DFT results

crystal	symmetry	case	method	remark	result
electron-induced heterolytic cleavage TaFCl → TaF⁺ + Cl⁻ in the gas phase	-	-	PBE0-D3(BJ)//ωB97X-D3(BJ)	not checked against measurements; a ground state's spin is unsure	thermodynamic threshold (T = 0 K) 9.10 eV
gallium zinc oxide (amorphous, 1 Ga per 1 Zn)	-	O atom (bonded to 2 Ga and 1 Zn; 2.72 Å from the defect) at an O vacancy holding two H (charge +2; as one H on metal and a hydroxyl; the missing O was bonded to 2 Ga and 1 Zn; nearest metals Ga at 1.7 Å, Ga at 2.1 Å, Zn at 2.2 Å, Zn at 3.3 Å and Zn at 3.5 Å)	r2SCAN meta-GGA	such values missed their lab check; a learned potential made the glass	¹⁷O C_Q 4.90 MHz; asymmetry parameter η of the electric field gradient tensor 0.54
gas-phase electron-impact dissociative ionization Sn(NH2) + e⁻ → NH2⁺ + Sn + 2e⁻	-	-	r2SCAN-D4//ωB97X-D3(BJ)	not checked against measurements; an atom's spin-orbit lowering may be too small	thermodynamic threshold (T = 0 K) 14.05 eV
3-hexyne adsorbed on amorphous Al2O3 with 7.2 OH per nm²	-	molecular adsorption, coverage 0.45 nm⁻²	r2SCAN+rVV10	one small patch, and a learned potential made the glass; the surface is metastable, as it has a lower form; a bond of the surface opens	E_def,surf 0.17 eV; adsorbate contribution to the deformation energy 0.01 eV; adsorbate-surface interaction energy E_int at the adsorbed geometry -1.05 eV; nonlocal correlation contribution to the adsorption energy (dispersion) -0.40 eV
indium gallium oxide (amorphous, 3 In per 1 Ga)	-	mean spectrum of 8 random O atoms, pristine structure from quench run 3, 1 eV line broadening, absolute energy scale set by the measured peak of ZnO	r2SCAN with half a core hole	such values missed their lab check; a learned potential made the glass	leading-edge position of the O K-edge XAS at σ_abs = 0.25 Mb 531.66 eV; centroid energy of the O K-edge absorption spectrum between 528 and 548 eV 538.44 eV; energy of the 1st of 2 peaks in the oxygen K-edge X-ray absorption spectrum 533.9 eV; O K-edge XAS peak position (peak 2 of 2) 538.2 eV
single gas-phase pair of neutral Kr and Ir atoms	-	ΔE = E_pair − ΣE_atom, lowest electronic state identified	scalar-relativistic LDA	not checked against measurements; lacks spin-orbit coupling, which matters here	E_int at R = 1.8 Å 4.285 eV; E_int at R = 2 Å 0.723 eV; E_int at R = 2.2 Å -0.323 eV; E_int at R = 2.4 Å -0.366 eV; E_int at R = 2.6 Å -0.317 eV; E_int at R = 2.8 Å -0.333 eV
interstitial F in non-crystalline In-Ga oxide of metal ratio In:Ga = 1:1	-	mean over 3 sites with 3 In around the defect's anion, Fermi level at the conduction band minimum, against ½F2	HSE06 hybrid DFT	a learned potential made the glass; not checked against measurements	energy required to form the defect in charge state -1 -2.92 eV
Mo	Im-3m	brittle cleavage parallel to the (100) crystallographic plane, cut across the 1.58 Å interlayer gap	r2SCAN meta-GGA	r2SCAN probably overstates the clean faces' magnetism	maximum atomic moment m_max at a rigid cleavage opening of 2.6 Å 0.80 μ_B; maximum atomic moment m_max at a rigid cleavage opening of 3.6 Å 0.84 μ_B; largest magnetic moment on any atom after complete rigid separation 0.84 μ_B
V_N near the Si3N4/Si(001) interface	-	4.3 Å deep in the a-Si3N4 layer measured from interface 2, bonded to 3 Si	HSE06 hybrid DFT	one site in one model	net spin moment, q = 0 1 μ_B; minimum silicon–silicon separation across the vacancy in the 0 charge state 2.56 angstrom; max. Hirshfeld spin per atom (Si, q = 0) 0.47 μ_B
monoclinic Ga2O3	-	Ge_Ga–V_Ga center, charge -1, spin 1/2, on the Ga site with 4 O at a mean 1.84 Å and the Ga site with 4 O at a mean 1.84 Å, about Cs symmetry, nucleus: Ga with 4 O at 1.83 to 1.87 Å, 4.14 Å from the atom with the most spin, mean of 2 alike	HSE06 hybrid DFT	this charge is never the stable one; the isotropic part lacks core polarization	Fermi contact term for ⁶⁹Ga -5.52 MHz; axial hyperfine coupling constant b of ⁶⁹Ga (with A∥ = a + 2b) 0.73 MHz
HfO2	Pca21	H_i–O_i center, global-minimum configuration found for each charge state	r2SCAN meta-GGA	not checked against measurements	E(-/+) - E_VBM 1.15 eV; pressure derivative of the (+1/-1) level position above the valence-band maximum 4 meV/GPa; shift per unit pressure of the (+1/-1) trap depth measured from the conduction band edge, EC − ET 7 meV/GPa
a-InGaZnO4 (cooling rate 3 K/ps)	-	O atom (of those within 4 Å) whose 1s level changes most at an O vacancy (charge +2)	r2SCAN meta-GGA	such values missed their lab check; a learned potential made the glass; some sites aren't minima in HSE06; some sites include a lasting rearrangement of the glass	¹⁷O C_Q magnitude (mean of 28 sites) 3.89 MHz; lower end of the range of ¹⁷O C_Q magnitudes across 28 sites 1.64 MHz; 28-site maximum of the magnitude of C_Q = eQV_zz/h for O-17 6.91 MHz; SD (1σ) of abs(C_Q) for ¹⁷O over 28 sites 1.46 MHz; absolute value of C_Q(¹⁷O), averaged over the 3 sites with 2 In + 2 Ga coordination 2.33 MHz; size of the quadrupole coupling C_Q of ¹⁷O (mean over the 3 sites where it's bonded to 2 In, 1 Ga and 1 Zn) 2.49 MHz
h-BN-like GaN with 33.3% Sc substitution on the cation sublattice, layers constrained to be planar	-	epitaxial constraint: wurtzite-phase (0001), biaxial strain +2%, single quasirandom configuration, Ga32Sc16N48	DFT (PBEsol)	not checked against measurements	unit-cell parameter a 3.365 angstrom; lattice parameter c 4.684 angstrom
H-covered Si(100)-(2×1) at 1 ML (one H per dimer atom)	-	reaction Si-H* + SiH(NMe2)3 → Si-SiH(NMe2)2* + HNMe2 (ligand exchange on a hydrogen-ended surface), 1.18 nm² slab cell	HSE06-D3(BJ)//r2SCAN+rVV10	not checked against measurements	adsorption energy before reaction (negative if bound) -0.66 eV; reaction energy with both reactants and products at infinite separation -0.12 eV; reaction energy from separated reactants to adsorbed products, before desorption -0.47 eV; product desorption energy 0.34 eV
(Be, Ta) co-doped rutile TiO2 with 1 Be and 2 Ta on Ti sites in 16 formula units	-	lowest-energy arrangement identified, zero stress, space group Cm (No. 8), axes of the ideal rutile cell with a ≤ b	r2SCAN+rVV10	not checked against measurements; the rutile cell is partly reconstructed; the rutile cell can't hold a distortion that may lower it; the cell is polar, so this may be a frozen ferroelectric's response; undoped rutile TiO2 comes out much too soft; includes local shifts around the defects	P_ionic from formal oxidation states 14.0 μC cm⁻²
third transition state in the aqueous cleavage of the Sn-N bond of Sn(OH)3-NHSn(OH)3 (a cluster model of the oxidised surface of a nitride of Sn) by HF2⁻	-	3 further explicit waters, etchant at 1 mol/L, a path on which the metal first binds the new group; at this point: Sn-N breaks	ωB97M-V/SMD//B3LYP-D4	-	Wiberg bond order between the central Sn and the leaving N 0.03; q_IAO(central Sn) 2.02 e; charge of the departing N atom in the intrinsic atomic orbital basis -1.01 e